* amorphous In-Ga-Zn oxide (In:Ga:Zn = 5:1:3), O atom (neighbours Zn at 1.92 Å (which has 4 O), Zn at 1.97 Å (4 O), Zn at 2.00 Å (4 O), In at 2.32 Å (6 O)), defect-free, quenched sample 5: HSE06 ΔSCF on r2SCAN geometries (remark: not checked against measurements; a learned potential made the glass) O 1s core-level binding energy shift relative to the O average in the defect-free film -0.08 eV
* rhombohedral AlLaO<sub>3</sub> [#167], zinc-on-aluminum substitution (ZnAl), charge -1, atom: O with 1 Al at 1.83 Å, 1 Zn at 2.03 Å and 4 La at 2.44 to 2.90 Å, 2.0 Å from the defect: HSE06 ΔSCF on r2SCAN geometries (remark: such values missed their lab check) O 1s core-level shift (CLS) referenced to the ideal bulk crystal -0.48 eV
* amorphous HfO<sub>2</sub>/amorphous InGa<sub>3</sub>Zn<sub>2</sub>O<sub>8</sub> heterostructure, O atom (bonded to 3 Hf at 2.07 to 2.20 Å and 1 In at 2.45 Å; 2.5 Å from the defect's centre; 0.6 Å into the amorphous HfO2 from the interface) at an O vacancy (charge 0; 2.0 Å into the amorphous HfO2 from the interface) in a stack: HSE06 ΔSCF (remark: atoms' shifts narrowly missed their lab check; one small model of the interface; this charge may be bound only by the small cell) O 1s core-level shift (CLS) referenced to the same atom in the defect-free cell -0.04 eV
* zinc-blende GaP [F-43m], O on P's site next to interstitial H, charge +2, atom: O with 1 H at 0.98 Å and 2 Ga at 2.06 Å, part of the defect: HSE06 ΔSCF on r2SCAN geometries (remark: such values missed their lab check; one k-point can split like atoms by about 0.3 eV) O 1s XPS chemical shift vs. O on the P site (q = +1) 1.72 eV
* single-layer WSe<sub>2</sub> with an amorphous HfO<sub>2</sub> overlayer, O atom (bonded to 2 Hf at 1.95 to 1.99 Å with an angle of 108°; 4.0 Å from the defect's centre; 0.8 Å into the amorphous HfO2 from the interface) at a Se vacancy with added 2 H (charge -1; spin moment 1 μB; 2.0 Å into the monolayer WSe2 from the interface) in a stack: HSE06 ΔSCF on HSE06+D3(BJ) geometries (remark: atoms' shifts narrowly missed their lab check; one small model of the interface; the mean of any spin-split line) oxygen 1s binding energy minus its average over the interior of the amorphous HfO<sub>2</sub> lacking the defect -0.69 eV
* amorphous SiO<sub>2</sub> on an amorphous InGaZnO<sub>4</sub> substrate (structural model 2), O atom (bonded to 1 C at 1.24 Å and 1 Zn at 1.97 Å with an angle of 144°; bonded to the added C; 4.6 Å into the amorphous InGaZnO4 from the interface) at C on O's site with added F (charge +5; 4.4 Å into the amorphous InGaZnO4 from the interface) in a stack: HSE06 ΔSCF (remark: atoms' shifts narrowly missed their lab check; one small model of the interface; includes a wider rearrangement of the stack; an unsure alignment; atoms move off their sites) O 1s core-level shift (CLS) referenced to the same atom in the defect-free cell 2.27 eV
* A-type La<sub>2</sub>O<sub>3</sub>, vanadium-on-lanthanum substitution, charge +2, atom: O with 5 La at 2.40 to 2.85 Å, 3.6 Å from the defect: r2SCAN ΔSCF (remark: such values missed their lab check) ΔE<sub>B</sub>(O 1s) relative to the same site in the perfect lattice -0.11 eV, O 1s XPS chemical shift vs. the mean of all oxygen sites in the defect-free crystal -0.37 eV, O 1s initial-state CLS vs. the equivalent site in defect-free bulk -0.17 eV, core-hole screening component of the oxygen 1s XPS chemical shift vs. the same crystallographic site in the defect-free crystal 0.06 eV
* amorphous Al2O3 on β-Ga2O3(-201), O atom (bonded to 3 Al at 1.76 to 2.04 Å; 1.7 Å from the defect's centre; 3.5 Å into the amorphous Al2O3 from the interface) at an O vacancy (charge +2; 1.9 Å into the amorphous Al2O3 from the interface) in a stack: HSE06 ΔSCF (remark: atoms' shifts narrowly missed their lab check; one small model of the interface; the glass has partly ordered; includes this model's interface dipole) O 1s core-level binding-energy shift vs. the mean line in undefected β-Ga<sub>2</sub>O<sub>3</sub> 1.03 eV
* amorphous In-Ga-Zn oxide (In:Ga:Zn = 3:1:1), O atom (of those within 4 Å) whose 1s level changes most at an O vacancy holding one H (charge +1): HSE06 ΔSCF on r2SCAN geometries (remark: not checked against measurements; a learned potential made the glass; without the cell's charged background, about 0.2 eV higher per unit of positive charge; some sites include a lasting rearrangement of the glass) O 1s ⟨ΔE<sub>b</sub>⟩ over 24 sites (zero at the mean O binding energy of the film without defects) 0.13 eV, lowest of 24 site-resolved oxygen 1s binding-energy shifts, with the oxygen mean in the defect-free film taken as zero -0.69 eV, highest O 1s core-level shift among 24 sites, relative to the mean O 1s binding energy of the defect-free film 1.10 eV, average O 1s binding energy of the 5 sites bonded to 2 In and 2 Zn minus the average for O in the defect-free film 0.03 eV, O 1s core-level shift (CLS) averaged over the 3 sites with 3 In as bonded neighbours and referenced to the mean O binding energy in the defect-free film -0.39 eV, average O 1s binding energy of the 4 sites bonded to 3 In and 1 Ga minus the average for O in the defect-free film 0.62 eV
* amorphous GaZnO_x (Ga/Zn = 5/1), O atom (neighbours Ga at 1.80 Å (which has 4 O), Ga at 1.92 Å (6 O), Zn at 1.95 Å (4 O)), defect-free, quenched sample 7: LAK ΔSCF on r2SCAN geometries (remark: not checked against measurements; a learned potential made the glass) O 1s core-level binding energy shift relative to the O average in the defect-free film -0.35 eV
* bare (0001) β-Si<sub>3</sub>N<sub>4</sub>, O atom (bonded to C, and to Si of the surface; O-C 1.33 Å, O-surface Si 1.71 Å; one of 2 alike) of intact adsorbed dicobalt hexacarbonyl tert-butylacetylene, coverage 0.67 per nm²: HSE06 ΔSCF on r2SCAN+rVV10 geometries (remark: not checked against measurements; the surface is metastable, as it has a lower form; partly dissociated, with a bond stretched by over 18%; at best metastable, as a reacted form is lower; a bond of the surface opens; less sure, as electrons probably drifted into a level that the hole pulls down) core-level O 1s binding-energy shift (relative to O bonded to C in gaseous CCTBA) -2.00 eV
* amorphous GaZnO_x (Ga/Zn = 1/1), O atom (neighbours Ga at 1.82 Å (which has 4 O), Ga at 1.83 Å (4 O), Zn at 2.05 Å (3 O); 2.93 Å from the defect) at an O vacancy holding two H (charge 0; as two H on metals; the missing O was bonded to 2 Ga and 1 Zn; nearest metals Ga at 1.7 Å, Ga at 2.0 Å, Zn at 2.4 Å, Zn at 3.0 Å and Zn at 3.3 Å): HSE06 ΔSCF on r2SCAN geometries (remark: not checked against measurements; a learned potential made the glass) O 1s core-level binding energy shift relative to the O average in the defect-free film 0.36 eV
* a-Ga<sub>2</sub>O<sub>3</sub>, O atom (neighbours Ga at 1.79 Å (which has 4 O), Ga at 1.82 Å (5 O)), defect-free, quenched sample 6: LAK ΔSCF on r2SCAN geometries (remark: not checked against measurements; a learned potential made the glass) O 1s core-level binding energy shift relative to the O average in the defect-free film -0.82 eV
* monoclinic HfO2(001) between Ti3AlC(001) electrodes, O atom (bonded to 3 Hf at 2.01 to 2.12 Å; 2.6 Å from the defect's centre; 3.5 Å into the monoclinic HfO2(001) from the electrode's outer plane) at interstitial O (1.9 Å into the monoclinic HfO2(001) from the electrode's outer plane) in a stack: r2SCAN ΔSCF (remark: atoms' shifts narrowly missed their lab check; one small model of the interface; the stack's own moments are left out; the shift's zero is unsure by a few tenths of an eV) O 1s core-level shift relative to the mean binding energy 3 to 5.5 Å from the metal in defect-free monoclinic HfO<sub>2</sub>(001) -0.48 eV
* (101) face of alpha-cristobalite SiO<sub>2</sub> carrying 4.9 hydroxyls per square nanometre as single silanols, O atom (in C6H15HfO3; bonded to C and Hf; one of 3 alike) of the adsorbed product of the step O-H* + Hf(OEt)4 → O-Hf(OEt)3* + EtOH, coverage 0.61 per nm²: PBEsol ΔSCF on r2SCAN+rVV10 geometries (remark: not checked against measurements; the product may have lower forms) core-level O 1s binding-energy shift (relative to O bonded to C and Hf in gaseous Hf(OEt)4, a mean over 4 such atoms) 0.00 eV
* amorphous indium gallium zinc oxide with an atomic ratio of In:Ga:Zn = 2:1:1, O atom (neighbours Zn at 1.83 Å (which has 3 O), Zn at 1.95 Å (5 O), Zn at 1.97 Å (4 O); 2.78 Å from the defect) at interstitial H (charge -1; as H on metal; nearest metals In at 1.8 Å, In at 2.7 Å, Zn at 2.8 Å, Zn at 2.9 Å and Zn at 3.5 Å): r2SCAN ΔSCF (remark: not checked against measurements; a learned potential made the glass; usually not the lowest form at this charge; without the cell's charged background, about 0.2 eV higher per unit of positive charge) O 1s core-level binding energy shift relative to the O average in the defect-free film -0.65 eV
* rutile TiO2 [P42/mnm], Ag on Ti's site, charge -3, atom: O with 2 Ti at 1.82 to 1.85 Å and 1 Ag at 2.27 Å, 2.3 Å from the defect: HSE06 ΔSCF on r2SCAN geometries (remark: such values missed their lab check) O 1s core-level shift (CLS) referenced to the ideal bulk crystal -0.43 eV
* amorphous InGaO_x (In/Ga = 1/5), O atom (of a hydroxyl; neighbours Ga at 2.10 Å (which has 6 O), In at 2.13 Å (6 O), In at 2.33 Å (5 O); H at 0.980 Å; 0.98 Å from the defect) at interstitial H (charge +1; as a hydroxyl; nearest metals Ga at 2.3 Å, In at 2.4 Å, Ga at 2.5 Å, In at 2.7 Å and Ga at 2.8 Å): HSE06 ΔSCF on r2SCAN geometries (remark: a learned potential made the glass; without the cell's charged background, about 0.2 eV higher per unit of positive charge) O 1s core-level binding energy shift relative to the O average in the defect-free film 1.27 eV
* amorphous GaZnO_x (Ga/Zn = 1/2), O atom (neighbours Ga at 1.86 Å (which has 4 O), Ga at 1.91 Å (5 O), Zn at 1.94 Å (4 O)), defect-free, quenched sample 6: HSE06 ΔSCF on r2SCAN geometries (remark: not checked against measurements; a learned potential made the glass) O 1s core-level binding energy shift relative to the O average in the defect-free film 0.10 eV
* amorphous GaZnO_x (Ga/Zn = 2/1), O atom (neighbours Ga at 1.88 Å (which has 4 O), Ga at 1.91 Å (4 O), Ga at 1.91 Å (4 O); 2.65 Å from the defect) at interstitial H (charge -1; as H on metal; nearest metals Zn at 1.7 Å, Zn at 1.7 Å, Ga at 2.5 Å, Ga at 3.1 Å and Ga at 3.3 Å): HSE06 ΔSCF on r2SCAN geometries (remark: not checked against measurements; a learned potential made the glass; usually not the lowest form at this charge; includes a lasting rearrangement of the glass; without the cell's charged background, about 0.2 eV higher per unit of positive charge) O 1s core-level binding energy shift relative to the O average in the defect-free film 0.59 eV
* amorphous In-Zn oxide (In:Zn = 1:2), O atom (neighbours Zn at 2.00 Å (which has 4 O), Zn at 2.05 Å (4 O), In at 2.20 Å (6 O), In at 2.22 Å (5 O)), defect-free, quenched sample 7: LAK ΔSCF on r2SCAN geometries (remark: not checked against measurements; a learned potential made the glass) O 1s core-level binding energy shift relative to the O average in the defect-free film -0.22 eV
* amorphous indium gallium zinc oxide with an atomic ratio of In:Ga:Zn = 1:3:6, O atom (of a hydroxyl; neighbours Zn at 1.97 Å (which has 4 O), Zn at 2.07 Å (4 O), In at 2.34 Å (6 O); H at 0.993 Å; 0.99 Å from the defect) at interstitial H (charge +1; as a hydroxyl; nearest metals Zn at 2.3 Å, Zn at 2.4 Å, Zn at 2.5 Å, Zn at 2.6 Å and In at 2.8 Å): r2SCAN ΔSCF (remark: a learned potential made the glass; includes a lasting rearrangement of the glass; without the cell's charged background, about 0.2 eV higher per unit of positive charge) O 1s core-level binding energy shift relative to the O average in the defect-free film 1.29 eV
* amorphous HfO<sub>2</sub>/amorphous In<sub>3</sub>GaZn<sub>2</sub>O<sub>8</sub> heterostructure, O atom (bonded to 2 Hf at 2.00 to 2.06 Å and 1 Zn at 2.01 Å; 1.0 Å from the defect's centre; 0.9 Å into the amorphous HfO2 from the interface) at an O vacancy (charge +2; 0.1 Å into the amorphous HfO2 from the interface) in a stack: r2SCAN ΔSCF on HSE06 geometries (remark: atoms' shifts narrowly missed their lab check; one small model of the interface; includes a wider rearrangement of the stack; atoms move off their sites) oxygen 1s binding energy minus its average over the interior of the amorphous HfO<sub>2</sub> lacking the defect 0.93 eV
* amorphous HfO2 on amorphous In2O3, O atom (bonded to 1 H at 1.01 Å and 3 In at 2.18 to 2.28 Å; bonded to the added H; 3.8 Å into the amorphous In2O3 from the interface) at an In vacancy with added 3 H (charge 0; 3.4 Å into the amorphous In2O3 from the interface) in a stack: r2SCAN ΔSCF on HSE06 geometries (remark: atoms' shifts narrowly missed their lab check; one small model of the interface; includes a wider rearrangement of the stack) O 1s core-level shift (CLS) referenced to the same atom in the defect-free cell 1.76 eV